Computed values

| Compound | Space group | Case | Functional | Remark | Result |
|---|---|---|---|---|---|
| Co(CO)* on CoSi2(111) (Si-terminated) with 2.7 Co per nm² pre-adsorbed | - | 1.12 nm² cell | r2SCAN+rVV10//rev-vdW-DF2 | the same calculation in rev-vdW-DF2 missed its lab check on clean surfaces; may include the slab's own magnetism | ΔEf [Co(s), CH4(g), H2O(g), H2(g) reference] 1.26 eV; change in adsorption energy relative to the clean surface (positive = weaker binding) 0.41 eV |
| o-Hf0.5Zr0.5O2(100) on a-Al2O3 | - | Hf atom (bonded to 7 O at 2.04 to 2.29 Å; 6.4 Å into the orthorhombic Hf0.5Zr0.5O2 from the interface) in a stack | r2SCAN ΔSCF on HSE06 geometries | atoms' shifts narrowly missed their lab check; one small model of the interface; the alloy is an ordered stand-in; the frozen core made Hf's shifts 21% too large in test molecules | Hf 4f core-level shift relative to the mean binding energy inside orthorhombic Hf0.5Zr0.5O2 0.01 eV |
| amorphous In-Ga-Zn oxide (In:Ga:Zn = 4:1:1) | - | O atom (bonded to 4 In; 3.56 Å from the defect) at an O vacancy (charge 0; the missing O was bonded to 2 In and 1 Ga; nearest metals In at 1.6 Å, In at 1.8 Å, Ga at 2.8 Å, In at 3.2 Å and In at 3.9 Å) | r2SCAN meta-GGA | not checked against measurements; a learned potential made the glass; includes a lasting rearrangement of the glass; with the core hole its sign may differ | initial-state chemical shift of the O 1s binding energy from its mean in the defect-free film 0.57 eV; O 1s BE shift (initial state only, same atom, defective minus pristine) -0.11 eV |
| Cu(110) (clean surface) | - | reaction BuSH → SH* + C4H9* (BuSH = butanethiol), 1.08 nm² cell | r2SCAN+rVV10 | - | Bader charge on the reacting C atom in the transition state -0.12 e; Bader charge on the reacting S atom in the transition state -0.20 e |
| Rh | #225 | freestanding (111) thin film (t = 1.76 nm), 8 atomic layers, with 8 F atoms/nm² adsorbed in an ordered layer on the top face, 300 K, current along [10-1] | PBEsol on rescaled r2SCAN geometries | not checked against measurements | ballistic conductance per unit width 36.3 G₀/nm; area-normalized ballistic conductance 1.61 ×10¹⁵ S/m²; ballistic conductance per area normalized to the bulk value 0.693; σ/σ_bulk in the constant relaxation time approximation with τ = τ_bulk 0.481 |
| dissociation of SiCl2(OH)⁺ into SiCl2 and OH⁺ in the gas phase | - | - | ωB97M-V//ωB97X-D3(BJ) | not checked against measurements | 0 K dissociation energy 8.98 eV |
| vapor-phase Ir(PF3)4 splitting into neutral Ir(PF3)3 and PF3 fragments | - | - | ωB97M-V//ωB97X-D3(BJ) | not checked against measurements | bond dissociation energy at 0 K 1.75 eV |
| gas-phase EI fragmentation pathway NbO2(OH) + e⁻ → NbO(OH) + O⁺ + 2e⁻ | - | - | CCSD(T)//ωB97X-D3(BJ) | not checked against measurements; a large triples correction | thermochemical threshold Eth(0 K) 20.39 eV |
| diamond cubic Si | #227 | substitutional nickel dopant, charge -2, spin 1, about C3v symmetry, nucleus: Si with 1 Ni at 2.26 Å and 3 Si at 2.35 to 2.37 Å, 2.26 Å from the atom with the most spin, mean of 3 alike | PBEsol on HSE06 geometries | the isotropic part lacks core polarization | A_iso(²⁹Si) -56.6 MHz; ²⁹Si anisotropic hyperfine parameter b (with A∥ = a + 2b) -8.01 MHz |
| CH3OH adsorbed on the Si-terminated Mo5Si3(110) surface | - | - | rev-vdW-DF2 | this method missed its lab check | ΔE_ads (negative for stable adsorption) -0.63 eV; E_form (ref. CH4(g), H2O(g), H2(g)) 0.54 eV |
| gas-phase reaction AlCl2(OiPr) → AlHCl2 + Me2CO | - | - | CCSD(T)//PBE0-D3(BJ) | not checked against measurements | reaction enthalpy at 298 K 180.9 kJ/mol |
| hydroxylated m-HfO2(-111) slab with 2.3 singly coordinated and 2.3 bridge-bonded OH groups per nm² of surface | - | surface O atom (bonded to H and Hf; accepting an H bond from O; level with the surface's top heavy atom; one of 3 alike) | r2SCAN+rVV10 | - | interatomic distance between bonded O and H atoms 0.96 angstrom; interatomic distance between bonded O and Hf atoms 2.03 angstrom; H-to-acceptor distance in the hydrogen bond received from oxygen 1.74 angstrom |